| Crystal | Space group | Case | Method | net spin magnetisation per cell [μ_B] | Largest single-site spin moment (m$_{max}$) [μ_B] |
|---|---|---|---|---|---|
| Zr$_3$Lu$_4$O$_{12}$ | #2 | vanadium at the Zr position (site 2 of 2), sublattice concentration 1/6 | r²SCAN+rVV10 | 1 | 0.835 |